Compound & Symmetry & Case & Theory & Binding energy from the Fermi level [eV] & Binding energy shift [eV] & Initial state part of the shift [eV] & Screening part of the shift [eV] \\
\hline
CaRu2Si4Sr & Pm, #6 & 2p core orbital of silicon, reference: silicon, in space group 227 & r2SCAN & 98.67 & -0.12 & 0.20 & -0.32 \\